Computed values

Task: estimate the DFT-LDA result for Hf3Ni2IrCu3Al3 (space group No. 44) (remark: doubtful: it includes the strain energy of another functional's geometry).
Answer: alloy formation enthalpy from the F-43m parent compounds HfIrCuAl and HfNiCuAl 6.084 meV/atom